Computed values

- TiN(100) (clean surface), reaction Mo(CO)6 → Mo(CO)5* + CO* at a full inhibitor layer of butylphosphonic acid (bound by BuPO3H2 → PC4H10O3* + ½ H2; 5.6 per nm²), A = 1.78 nm² per cell: r2SCAN+rVV10 (remark: not checked against measurements; a surface atom is drawn up, over an unknown barrier; from a constrained structure, not a true saddle; its electronic state is in doubt) TS energy relative to separated reactants 8.44 eV, activation barrier relative to the adsorbed state 8.75 eV, TS energy on the inhibited surface relative to that on the uninhibited surface, each at its best site 9.52 eV
- amorphous HfO2 with 6.7×10¹⁴ OH/cm², reaction O-[C2H6ClSi]* + HfCl4 → O-HfCl3* + [C2H6ClSi]Cl at a full inhibitor layer of dichlorodimethylsilane (bound by SiMe2Cl2 + H* → SiC2H6Cl* + HCl; 3.3 per nm²), less one molecule per cell,, A = 1.19 nm² per cell: HSE06-D3(BJ)//r2SCAN+rVV10 (remark: not checked against measurements; one patch of a glass that a learned potential made; other bonds change too) reaction energy from the separated reactants to the adsorbed products -0.36 eV, E(separated products) − E(separated reactants) -0.44 eV
- amorphous SiO2 with 4.1 OH per nm², reaction O-H* + HfCl4 → O-HfCl3* + HCl at a full inhibitor layer of (dimethylamino)dimethyl(octyl)silane (bound by SiMe2(nOct)(NMe2) + H* → SiC10H23* + C2H7N; 2.8 per nm²), less one molecule per cell,, 1.45 nm² cell: r2SCAN+rVV10 (remark: not checked against measurements; one patch of a glass that a learned potential made; the reference layer relaxed to a lower form; the slab has a lower form) reaction energy from the separated reactants to the adsorbed products -0.23 eV
- clean W(110), tetrakis(dimethylamido)hafnium adsorbed on a full inhibitor layer of pentanenitrile (bound by BuCN → C5H8N* + ½ H2; 2.7 per nm²), A = 1.48 nm² per cell: r2SCAN+rVV10 (remark: not checked against measurements) molecular adsorption energy (negative if bound) -0.92 eV